Calculations on Pd2Ni [C2/m] with DFT-HSE06 yield a computed band-gap energy of 0.00 eV.
Calculations on IrSc3O [R-3c] with DFT-r2SCAN yield an absorption cross section per particle volume (C_abs/V) for a small sphere immersed in water, 400 to 700 nm of 15 μm²/μm³ and an absorption cross section per particle volume (C_abs/V) for a small sphere immersed in water, 700 to 1350 nm of 9.1 μm²/μm³.
Calculations on BeF2 [P6222] with DFT-r2SCAN yield a hole effective mass in the ab plane of 13 m₀ and a hole effective mass along [001] of 5.7 m₀.
Calculations on Sn2Ba6OS [Fm-3m] with r2SCAN+rVV10 yield an average Bader volume of Ba of 30.8 Å³, an average Bader volume of Sn of 67.7 Å³, an average Bader volume of O of 15.8 Å³ and an average Bader volume of S of 30.0 Å³.
With r2SCAN+rVV10, we obtain for Bi3Zn2Sr2 [C2/m] a bare plasma frequency ωpl of 0.60 eV, a Fermi-surface rms average of vF of 3.64 ×10⁵ m/s, a ρ·λ of 521 ×10⁻¹⁶ Ω m², a plasma frequency along the direction where it is lowest of 0.31 eV, a maximum Drude plasma frequency of 0.83 eV and a product of resistivity and electron mean free path along the most favourable axis of 282 ×10⁻¹⁶ Ω m².
With DFT-r2SCAN, we obtain for GaAu6Y2 [P-3m1] an atomic volume of 20.1 Å³/atom.
With r2SCAN+rVV10, we obtain for C12H7N3OS [Cc] an average Bader volume of C of 9.7 Å³, an average Bader volume of H of 6.3 Å³, an average Bader volume of O of 17.8 Å³, an average Bader volume of N of 18.3 Å³ and an average Bader volume of S of 25.2 Å³.
With r2SCAN+U+rVV10, we obtain for Ni(NO3)2·4H2O [P-1] a shortest H–O distance of 0.97 Å, a shortest N–O distance of 1.23 Å and a shortest Ni–O distance of 2.04 Å.